First-principles data

Sc2RhAl3 [P63/mmc] by r2SCAN -> ρ × λ (worst axis) 66.8 ×10⁻¹⁶ Ω m², degree of spin polarization of the current 12 %
RhTiP [P$\bar{6}$2m, no. 189] by r2SCAN -> ρ × λ (worst axis) 37.0 ×10⁻¹⁶ Ω m²
InNi$_{2}$La [Pmma, no. 51] by r2SCAN -> ρ × λ (worst axis) 21.1 ×10⁻¹⁶ Ω m²
Zr2Ni3AgAl2 [P3m1] by r2SCAN -> ρ × λ (worst axis) 74.5 ×10⁻¹⁶ Ω m²